Calculated properties

HSE06 on r2SCAN+rVV10 geometries run on freestanding ZrO₂ membrane with (010) faces and 6 cation layers, derived from the monoclinic P21/c polymorph, 1 O replaced by 2 F apiece on each surface per 27 Å² cell (remark: not checked against measurements) finished: surface energy σ (mean of both faces, relative to the crystal and free HF and H2O at 0 K) = 0.14 J/m², total energy referenced to the monoclinic (P21/c) bulk crystal and isolated HF and H₂O at T = 0 K = 40.4 meV per cation, oxygen-to-fluorine substitution energy of the bare film per O replaced by 2 F (reactant HF, byproduct H₂O, negative if favorable) = -1.926 eV, absolute electrostatic potential energy difference between the vacuum regions on either side of the slab = 0.00 eV, ionisation energy minus that of the adsorbate-free film (taken from the bulk valence band edge, mean of both sides) = 0.19 eV
transition-state theory on CCSD(T)//PBE0-D3(BJ) run on gas-phase reaction SiH2Cl2 + H2O → SiHCl2(OH) + H2 (remark: not checked against measurements; the barrier from the reactants' complex may be much higher) finished: log10(k′/s⁻¹), with k′ the pseudo-first-order rate constant at 100 Pa co-reactant and 200 °C = -13.4, log10(k′/s⁻¹), with k′ the pseudo-first-order rate constant at 100 Pa co-reactant and 300 °C = -10.6, log10(k′/s⁻¹), with k′ the pseudo-first-order rate constant at 100 Pa co-reactant and 400 °C = -8.6
ωB97M-V/SMD//B3LYP-D4 with no outer waters run on [Cr(NH₃)₂(H₂O)₄]³⁺ complex in water, octahedral, S = 3/2 finished: Wiberg index of the chromium–ammine bond = 0.44, minimum Cr–water Wiberg bond order = 0.31, WBI_max(Cr–OH₂) = 0.35
optB88-vdW//rev-vdW-DF2 run on Ta(N(CH3)2)4(NH) adsorbed on N-terminated ε-TaN(10-11) (remark: the same calculation in rev-vdW-DF2 missed its lab check; some starts fell apart, so it may be short-lived) finished: formation energy ΔE_f with respect to solid tantalum and gaseous CH₄, NH₃ and H₂ = 1.53 eV